Q: What does r²SCAN+rVV10, from the optical spectrum give for Ca3LaY2Se2S3I2 (space group R3m)?
A: The intraband plasma energy ħω_p is 2.86 eV.

Task: estimate the r²SCAN, from the optical spectrum result for Ca3InO4 (space group Pm-3m, no. 221).
Answer: intraband plasma energy ħω_p 3.24 eV

Q: What does r²SCAN, from the optical spectrum give for CsCuScTe3 (space group Cmcm, no. 63)?
A: The intraband plasma energy ħω_p is 2.25 eV.

Q: What does r²SCAN, from the optical spectrum give for Li12Ca2La2Te3 (space group R-3m, no. 166)?
A: The intraband plasma energy ħω_p is 3.46 eV.

Task: estimate the r²SCAN, from the optical spectrum result for AlTi4Si2N8 (space group R3m, no. 160).
Answer: intraband plasma energy ħω_p 3.66 eV

Q: What does r²SCAN, from the optical spectrum give for Al15Si3P11 (space group Pmm2)?
A: The intraband plasma energy ħω_p is 2.22 eV.

Q: What does r²SCAN+rVV10, from the optical spectrum give for Cu11CoIn4S16 (space group P-4m2, no. 115) (wavelength: 555, thickness: 200)?
A: The intraband plasma energy ħω_p is 2.74 eV.

Q: What does r²SCAN, from the optical spectrum give for BSb3N (space group P321, no. 150) (wavelength: 633, thickness: 10)?
A: The intraband plasma energy ħω_p is 1.40 eV.

Q: What does r²SCAN, from the optical spectrum give for Ca3Al4 (space group Immm)?
A: The intraband plasma energy ħω_p is 4.51 eV.

Task: estimate the r²SCAN, from the optical spectrum result for NaSr2Ta3O9 (space group P-3c1, no. 165).
Answer: intraband plasma energy ħω_p 3.94 eV

Task: estimate the r²SCAN, from the optical spectrum result for ZnSc8Hf6N15 (space group R3m, no. 160).
Answer: intraband plasma energy ħω_p 4.39 eV

Q: What does r²SCAN, from the optical spectrum give for hexagonal YSi2?
A: The intraband plasma energy ħω_p is 7.04 eV.

Task: estimate the r²SCAN, from the optical spectrum result for Ag6NiGe2O6 (space group P-31m).
Answer: intraband plasma energy ħω_p 4.59 eV

Q: What does r²SCAN, from the optical spectrum give for MnHg2In4Sn2 (space group C2/m, no. 12)?
A: The intraband plasma energy ħω_p is 3.98 eV.

Task: estimate the r²SCAN+rVV10, from the optical spectrum result for KLiBa2Ag2Te6 (space group Pmmn, no. 59).
Answer: intraband plasma energy ħω_p 4.15 eV

Q: What does r²SCAN+rVV10, from the optical spectrum give for In3Ta2O6 (space group P63/mcm, no. 193)?
A: The intraband plasma energy ħω_p is 5.14 eV.

Q: What does r²SCAN, from the optical spectrum give for Ca5PtAu2 (space group Pbam, no. 55)?
A: The intraband plasma energy ħω_p is 3.04 eV.

Q: What does r²SCAN, from the optical spectrum give for BaAg6Al4Ge2O12 (space group C2/m)?
A: The intraband plasma energy ħω_p is 3.61 eV.

Q: What does r²SCAN, from the optical spectrum give for YMg3Hf12C4N12 (space group R-3m, no. 166)?
A: The intraband plasma energy ħω_p is 4.99 eV.

Task: estimate the r²SCAN, from the optical spectrum result for Ho8Bi3O8Te (space group C2/m, no. 12).
Answer: intraband plasma energy ħω_p 2.96 eV

Q: What does r²SCAN, from the optical spectrum give for UNi2Si2 (space group I4/mmm, no. 139)?
A: The intraband plasma energy ħω_p is 3.34 eV.

Task: estimate the PBEsol, from the optical spectrum result for LuMgHf2N4 (space group Imma, no. 74) (wavelength: 633, thickness: 10).
Answer: intraband plasma energy ħω_p 5.00 eV

Task: estimate the r²SCAN+rVV10, from the optical spectrum result for AgCuZnAlSe4 (space group P3m1, no. 156).
Answer: intraband plasma energy ħω_p 1.81 eV

Task: estimate the r²SCAN+rVV10, from the optical spectrum result for Sr3Bi2Br2 (space group P4/nmm).
Answer: intraband plasma energy ħω_p 3.49 eV